Calculated properties

Crystal	Case	Theory	Remark	Result
clean Cu(111)	inhibitor layer of 1,3-diisopropylimidazol-2-ylidene (bound by IiPr → IiPr*), 1.48 nm² cell	r²SCAN+rVV10	this method missed its lab check on layers' densities and losses	reaction energy per added molecule from 0 to 0.7 per nm² -2.29 eV; reaction energy per added molecule from 0.7 to 1.3 per nm² -2.13 eV; reaction energy per added molecule from 1.3 to 2 per nm² -0.71 eV
clean W(110)	inhibitor layer of CF3COOH (bound by CF3COOH → C2OF3* + O* + ½ H2), 1.48 nm² cell	rev-vdW-DF2//r²SCAN+rVV10	r2SCAN+rVV10 missed its lab check on layers' densities and losses; the first product reacted further	reaction energy per added molecule from 0 to 0.7 per nm² -4.06 eV; reaction energy per added molecule from 0.7 to 1.3 per nm² -4.18 eV; reaction energy per added molecule from 1.3 to 2 per nm² -3.98 eV; reaction energy per added molecule from 2 to 2.7 per nm² -3.32 eV; reaction energy per added molecule from 2.7 to 3.4 per nm² -3.21 eV; reaction energy per added molecule from 3.4 to 4 per nm² -1.94 eV
clean anatase TiO<sub>2</sub>(101) surface	ordered monolayer of the thiol C2H6S (R-SH → RS* + H*, R = ethyl, H* on a surface anion)	optB88-vdW on rev-vdW-DF2 geometries	not checked against measurements; a small difference, which magnifies errors; at one density or more, protons moved, so the layer isn't quite the equation's product	differential reaction energy per molecule from 2.58 to 3.45 molecules/nm² (negative = favorable) -1.0 eV; differential reaction energy per molecule from 3.45 to 5.17 molecules/nm² (negative = favorable) -0.9 eV
NH<sub>2</sub>/NH-terminated amorphous Si<sub>3</sub>N<sub>4</sub> (4.3 NH<sub>2</sub>/nm², 4.3 NH/nm²)	inhibitor layer of 1-octanethiol (bound by OctSH + NH2* → C8H17S* + NH3), 1.16 nm² cell	optB88-vdW//r²SCAN+rVV10	r2SCAN+rVV10 missed its lab check on layers' densities and losses; one patch of a glass that a learned potential made; the slab has a lower form; this layer may not form	reaction energy per added molecule from 0 to 0.9 per nm² -0.92 eV; reaction energy per added molecule from 0.9 to 1.7 per nm² -0.92 eV; reaction energy per added molecule from 1.7 to 2.6 per nm² -0.61 eV; reaction energy per added molecule from 2.6 to 3.4 per nm² -0.57 eV; reaction energy per added molecule from 3.4 to 4.3 per nm² -0.09 eV
a-SiO<sub>2</sub> with a surface OH coverage of 4.1 per nm²	inhibitor layer of chlorotrimethylsilane (bound by SiMe3Cl + H* → SiC3H9* + HCl), 1.45 nm² cell	HSE06-D3(BJ)//r²SCAN+rVV10	r2SCAN+rVV10 missed its lab check on layers' densities and losses; one patch of a glass that a learned potential made; the slab has a lower form; this layer may not form	reaction energy per added molecule from 0 to 0.7 per nm² -0.40 eV; reaction energy per added molecule from 0.7 to 1.4 per nm² -0.37 eV; reaction energy per added molecule from 1.4 to 2.1 per nm² -0.21 eV; reaction energy per added molecule from 2.1 to 2.8 per nm² 0.04 eV; reaction energy per added molecule from 2.8 to 3.4 per nm² 0.33 eV
amorphous HfO2 with 6.7 OH per nm²	inhibitor layer of chlorotrimethylsilane (bound by SiMe3Cl + H* → SiC3H9* + HCl), 1.19 nm² cell	optB88-vdW//r²SCAN+rVV10	r2SCAN+rVV10 missed its lab check on layers' densities and losses; one patch of a glass that a learned potential made	reaction energy per added molecule from 0 to 0.8 per nm² -0.38 eV; reaction energy per added molecule from 0.8 to 1.7 per nm² -0.44 eV; reaction energy per added molecule from 1.7 to 2.5 per nm² -0.15 eV; reaction energy per added molecule from 2.5 to 3.3 per nm² 0.05 eV
clean Mo(110)	inhibitor layer of 2,2,6,6-tetramethyl-3,5-heptanedione (enol) (bound by Hthd → C11H19O2* + ½ H2), 1.54 nm² cell	optB88-vdW//r²SCAN+rVV10	r2SCAN+rVV10 missed its lab check on layers' densities and losses	reaction energy per added molecule from 0 to 0.7 per nm² -3.49 eV; reaction energy per added molecule from 0.7 to 1.3 per nm² -3.58 eV; reaction energy per added molecule from 1.3 to 2 per nm² -1.79 eV
bare TiN(100) surface	inhibitor layer of trichloro(propyl)silane (bound by Si(nPr)Cl3 → SiC3H7Cl2* + Cl*), 1.78 nm² cell	r²SCAN+rVV10	this method missed its lab check on layers' densities and losses; its electronic state is in doubt	reaction energy per added molecule from 0 to 0.6 per nm² -2.56 eV; reaction energy per added molecule from 0.6 to 1.1 per nm² -2.43 eV; reaction energy per added molecule from 1.1 to 1.7 per nm² -2.21 eV; reaction energy per added molecule from 1.7 to 2.2 per nm² -1.52 eV
OH-covered (0001) face of α-Al<sub>2</sub>O<sub>3</sub> bearing 15.3 bridging OH groups per square nanometre	ordered monolayer of the silanetriol C11H26O3Si (O-H* + R-Si(OH)3 → O-Si(OH)2R* + H2O, R = undecyl)	rev-vdW-DF2	not checked against measurements; the silanes aren't cross-linked; a small difference, which magnifies errors	differential reaction energy per molecule from 3.41 to 5.11 molecules/nm² (negative = favorable) 0.1 eV
clean Ru(0001)	inhibitor layer of N,N-dimethylaniline (bound by PhNMe2 → C8H10N* + ½ H2), 1.57 nm² cell	r²SCAN+rVV10	this method missed its lab check on layers' densities and losses	reaction energy per added molecule from 0 to 0.6 per nm² -3.36 eV; reaction energy per added molecule from 0.6 to 1.3 per nm² -2.82 eV; reaction energy per added molecule from 1.3 to 1.9 per nm² -1.74 eV; reaction energy per added molecule from 1.9 to 2.5 per nm² 0.65 eV